Calculated properties

According to rSCAN, a 2D sheet of SnSeS (remark: doubtful: the cell and its end members may not have kept one structure) has a ΔE_mix vs. isostructural 2D SnS2 and 2D SnSe2 of 6.716 meV atom⁻¹. At the PET-OMAD-S (machine-learned potential) level, a 2D sheet of ordered SnSe0.75S1.25 (remark: doubtful: the cell and its end members may not have kept one structure) shows a ΔE_mix vs. isostructural 2D SnS2 and 2D SnSe2 of 5.671 meV atom⁻¹.